A-type La2O3, N_O–N_O, charge +2, spin 1, on the O site with 6 La at a mean 2.73 Å and the O site with 4 La at a mean 2.39 Å, about Cs symmetry, nucleus: La with 6 O at 2.32 to 2.83 Å and 2 N at 2.61 to 2.93 Å, 2.93 Å from the atom with the most spin
functional: DD-PBE0 on HSE06 geometries
remark: the isotropic part lacks core polarization
isotropic ¹³⁹La hyperfine coupling a: 0.81 MHz
axial ¹³⁹La hyperfine coupling b (A∥ = a + 2b): 5.13 MHz